Calculated properties

| crystal | space group | system | method | remark | ionization potential [eV] |
|---|---|---|---|---|---|
| SrIn2SnO6 | - | (11-20) film, about 11 Å thick (on the ordered crystal's own axes) | HSEsol | - | 7.55 |
| In2GeS | I-42d, tetragonal | (110) face, 8.5-Å-thick slab | DFT (PBEsol) | - | 4.81 |
| NaBGeO4 | I-4, tetragonal | (100) face, 4.8-Å-thick slab | vdW-DF-cx | - | 5.79 |
| InGaAsSb | Cm, monoclinic | (010) face, 10.8-Å-thick slab | DFT (PBEsol) | - | 4.72 |
| Rb2RuCl5Br | I4mm | (100) surface, 3.5 Å film | DFT (r2SCAN) | - | 5.99 |
| Cu2ZnSiSSe3 | Cm, monoclinic | (010) face, 3.8-Å-thick slab | HSEsol | - | 6.14 |
| aluminium orthovanadate | C2/m, monoclinic | (001) face, 18.1-Å-thick slab | BEEF-vdW | - | 7.35 |
| InGaSb2 | Pmc21 | (110) surface, 11.6 Å film | DFT (r2SCAN) | - | 4.70 |
| K4BeP2 (potassium beryllium phosphide) | R-3m, rhombohedral | (11-20) face, 5.5-Å-thick slab | r²SCAN+D3(BJ)-ATM | - | 1.81 |
| Cs2VCl4Br2 | I4/mmm, tetragonal | (100) face, 11.0-Å-thick slab | DFT (r2SCAN) | - | 6.31 |
| CeCo2Ge2 (cerium cobalt germanide) | I4/mmm, tetragonal | (100) face, 4.0-Å-thick slab | DFT (PBEsol) | - | 4.17 |
| Ge6SiC | R3m, rhombohedral | (11-20) face, 7.6-Å-thick slab | rev-vdW-DF2 | - | 4.42 |
| KLuO2 | R-3m | (11-20) surface, 10.1 Å film | DFT (PBEsol) | - | 3.60 |
| Ca3FeN3 | Cmcm | (001) surface, 12.4 Å film | DFT (r2SCAN) | - | 2.99 |
| Pd2Se3 (palladium selenide) | Cmcm, orthorhombic | sheet, N = 3 layers | r²SCAN+D3(BJ) | - | 4.93 |
| Ca2VO4 (calcium vanadium oxide) | - | (010) film, ~14 Å thick, indexed on the ordered crystal's axes | hybrid DFT (HSE06) | - | 4.38 |
| Pb4SnS5 (lead tin sulfide) | I4/m, tetragonal | (100) face, 9.3-Å-thick slab | r²SCAN+rVV10 | doubtful: the cells may differ in a second way, such as a distortion that only some of them made, so their differences needn't come from the stated change | 4.66 |
| In2GaAsSb2 | I-4m2, tetragonal | (100) face, 6.6-Å-thick slab | mBEEF | - | 4.90 |
| tetragonal tungstia | P4/ncc, tetragonal | (101) face, 6.6-Å-thick slab | DFT (r2SCAN) | - | 8.78 |
| CdMn2Br6 | C2/m | sheet, 1 layer | DFT (LDA) | - | 6.07 |
| K3H2F | Immm, orthorhombic | (100) face, 7.7-Å-thick slab | DFT (LDA) | - | 3.30 |
| Ga2Al2NP3 | R3m, rhombohedral | (11-20) face, 7.3-Å-thick slab | DFT (r2SCAN) | - | 5.74 |
| Cr2MnZnF8 | C2/m | (100) surface, 10.2 Å film | HISS | not the ground state | 4.45 |
| Ni2PtF8 (nickel platinum fluoride) | C2/m, monoclinic | (001) face, 8.3-Å-thick slab | GAM | not the ground state | 6.95 |
| magnesium diiodide | R-3m, rhombohedral | sheet, 1-layer-thick film | HISS | - | 7.43 |
| Na2Nb2Se3S | P3m1, trigonal | (11-20) face, 7.0-Å-thick slab | DFT (PBEsol) | - | 3.50 |
| Bi2SSe2 | - | neutral selenium vacancy (V_Se) (6-fold site) in a sheet, periodic cell with 35 atoms | DFT (PBEsol) | doubtful | 5.53 |
| scandium(III) iodide | R-3, rhombohedral | sheet, N = 3 layers | rVV10 | - | 6.21 |
| LaAuS2 (lanthanum gold sulfide) | Pmma, orthorhombic | (001) face, 11.5-Å-thick slab | r²SCAN+rVV10+SOC | - | 4.56 |
| ScNbO4 | C2/m | (110) surface, 3.7 Å film | DFT (r2SCAN) | - | 7.35 |
| BaSr4O5 | C2/m | (010) surface, 3.7 Å film | DFT (r2SCAN) | - | 3.28 |
| MgH2OCl2 | Pnma | (001) surface, 16.9 Å film | hybrid DFT (HSE06) | - | 6.56 |